First-principles data

With PBE, we obtain for ordered AlP0.5As0.5 (#1) a hole eff. mass (directional harmonic avg.) of 0.285 m_e.
With PBEsol+D3(BJ), we obtain for Sb2STe2 (R3m) a hole eff. mass (directional harmonic avg.) of 0.173 m_e.
Calculations on lutetium orthoaluminate (#155) with PBEsol yield a hole eff. mass (directional harmonic avg.) of 1.625 m_e.
With rev-vdW-DF2, we obtain for a 2D slab of In4Te2SeS (#8) (number of layers: 2) a hole eff. mass (directional harmonic avg.) of 0.258 m_e.
With vdW-DF, we obtain for In3GaAlPAs4 (#8) a hole eff. mass (directional harmonic avg.) of 0.081 m_e.
With PBE+D3, we obtain for a 2D slab of diantimony triselenide (#62) (number of layers: 2) a hole eff. mass (directional harmonic avg.) of 0.717 m_e.
With LDA, we obtain for a sheet of I-Cu2WS4 (I-42m) (3 layers) a hole eff. mass (directional harmonic avg.) of 2.936 m_e.
With SCAN, we obtain for Sc2AlBiO6 (#146) a hole eff. mass (directional harmonic avg.) of 1.802 m_e and a formation energy referenced to the R3 phases of Sc3BiO6 and Al3BiO6 of -12.11 meV/atom.
With PBEsol, we obtain for Sc2InGaAl4O12 (#1) (remark: doubtful) a hole eff. mass (directional harmonic avg.) of 5.234 m_e.
With PBEsol, we obtain for K4NaCuSb2 (#166) (remark: doubtful) a hole eff. mass (directional harmonic avg.) of 1.134 m_e.
Calculations on rhombohedral perovskite cesium triiodogermanate with rSCAN yield a hole eff. mass (directional harmonic avg.) of 0.173 m_e.
Calculations on a 2D slab of InAlS3 (#8) (number of layers: 2) with PBE+D3(BJ) yield a hole eff. mass (directional harmonic avg.) of 0.517 m_e.
With LAK, we obtain for KTlTiF6 (P3m1) (remark: doubtful) a hole eff. mass (directional harmonic avg.) of 2.129 m_e.
Calculations on ordered Sc0.8In0.2N (#12) with PBE yield a hole eff. mass (directional harmonic avg.) of 0.530 m_e.
Calculations on Rb3Ge3BrCl2I6 (#8) with PBEsol yield a hole eff. mass (directional harmonic avg.) of 0.062 m_e.
With PBEsol, we obtain for Mg3Zn2CdS3Se3 (#8) a hole eff. mass (directional harmonic avg.) of 0.432 m_e and a formation energy referenced to the R3m phases of MgZnSSe and MgCdSSe of -3.671 meV/atom.
With PBE, we obtain for ordered Rb2Se0.75S0.25 (#221) (remark: doubtful) a hole eff. mass (directional harmonic avg.) of 2.839 m_e.
Calculations on TiSn2SiO8 (#12) with optB88-vdW yield a hole eff. mass (directional harmonic avg.) of 1.756 m_e.
With rSCAN, we obtain for Na2Zn3Te4 (#215) a hole eff. mass (directional harmonic avg.) of 0.306 m_e.
With WC, we obtain for HfZr2TiO8 (#21) (remark: doubtful) a hole eff. mass (directional harmonic avg.) of 2.761 m_e.
Calculations on YScGa2O6 (#146) with r2SCAN (remark: doubtful) yield a hole eff. mass (directional harmonic avg.) of 2.135 m_e.
With r²SCAN+D3(BJ), we obtain for bismuth tellurium iodide (#186) a hole eff. mass (directional harmonic avg.) of 0.787 m_e.
Calculations on WSSe (#160) with PBE+D3(BJ) yield a hole eff. mass (directional harmonic avg.) of 0.715 m_e.
Calculations on a 2D slab of InGaSSe (#160) (number of layers: 2) with PBE+D3 (remark: doubtful) yield a hole eff. mass (directional harmonic avg.) of 3.060 m_e.
Calculations on Al6Sb5P (#8) with PBE yield a hole eff. mass (directional harmonic avg.) of 0.196 m_e, a VRH shear modulus G of 31.00 GPa, a Young's modulus E in the Hill approximation of 77.95 GPa, a highest zone-center phonon frequency of the computed cell of 368.6 cm⁻¹, a formation energy referenced to the F-43m phases of AlP and AlSb of 26.71 meV/atom and a ν_VRH of 0.257.
Calculations on Sc4AlInN6 (#65) with r2SCAN (remark: doubtful) yield a hole eff. mass (directional harmonic avg.) of 0.509 m_e.
With LDA (VWN), we obtain for Tl2AlInSe4 (#121) a hole eff. mass (directional harmonic avg.) of 0.460 m_e.
With WC, we obtain for InGa2Al2AsP4 (#8) a hole eff. mass (directional harmonic avg.) of 0.221 m_e.
Calculations on Sc6Al3InN10 (#38) with PBE (remark: doubtful) yield a hole eff. mass (directional harmonic avg.) of 0.339 m_e.
With LDA, we obtain for Cs2PtCl5F (#107) a hole eff. mass (directional harmonic avg.) of 2.566 m_e and a formation energy referenced to the Fm-3m phases of Cs2PtF6 and Cs2PtCl6 of 26.98 meV/atom.
With LAK, we obtain for Al5In3Ga2As10 (Pm) a hole eff. mass (directional harmonic avg.) of 0.214 m_e.
Calculations on Zr2SnGeO8 (#10) with PBEsol yield a hole eff. mass (directional harmonic avg.) of 1.781 m_e and a formation energy referenced to the P2/m phases of Sn3GeO8 and Zr3GeO8 of 8.580 meV/atom.